Computed values

At the PBE0@PBE level, Hg<sub>2</sub>SO<sub>4</sub> in No. 13 (biaxially strained by -2% in the (001) plane) shows a computed smallest direct gap of 4.771 eV. At the DFT (PBE) level, In<sub>2</sub>AlN<sub>2</sub>Sb in No. 156 shows a mean density of states in a window of roughly ±0.2 eV centred on E<sub>F</sub> of 0.222 states/eV per atom.